First-principles data

1. bare tungsten(110), MoOCl4 adsorbed on a full inhibitor layer of butanethiol (bound by BuSH → C4H9* + S* + ½ H2; 2.7 per nm²), less one molecule per cell,, cell footprint 1.48 nm²: r2SCAN+rVV10 nearest-neighbor distance from the molecule's O to surface W 2.07 Å, nearest-neighbor distance from the molecule's Mo to surface W 2.57 Å, vertical distance of the precursor's Mo above the undisturbed layer's highest heavy atom -2.4 Å, Q<sub>Bader</sub>(adsorbate) -2.41 e